DFT results

clean β-Ga2O3(010) surface, reaction Ga* + 3 HCl(g) + NH3(g) → Ga vacancy holding 3 H + GaCl3(NH3)(g) at a top Ga atom (originally bonded to 3 O), surface unit cell of 1.37 nm² | HSE06-D3(BJ)//r2SCAN+rVV10 (remark: not checked against measurements; the surface is metastable, as it has a lower form) | energy change of the overall reaction per etched atom -5.39 eV
ZrF4 (β polymorph), (100) surface, reaction Zr* + 4 F* + 3 Sn(acac)2(g) → Zr vacancy + ZrF(acac)3(g) + 3 SnF(acac)(g) at a top Zr atom (originally bonded to 6 F), surface unit cell of 1.54 nm² | RPBE//r2SCAN+rVV10 (remark: r2SCAN+rVV10 missed its lab check on which materials etch) | energy change of the overall reaction per etched atom 0.01 eV
5-coordinated surface site of ScF3 (100), reaction Sc* + 3 F* + HBr(g) → Sc vacancy + ScF2Br(g) + HF(g) at a top Sc atom (originally bonded to 5 F), surface unit cell of 1.62 nm² | HSE06-D3(BJ)//r2SCAN+rVV10 (remark: r2SCAN+rVV10 missed its lab check on which materials etch; the vacancy's form may be peculiar to r2SCAN+rVV10) | energy change of the overall reaction per etched atom 5.83 eV
LaF3(s) (P-3c1), etch reaction LaF3(s) + C2H6(g) → LaF2(C2H5)(g) + HF(g) | HSE06-D3(BJ)//r2SCAN+rVV10 (remark: only r2SCAN+rVV10 has a lab check's verdict) | energy change of the overall reaction per etched atom 7.09 eV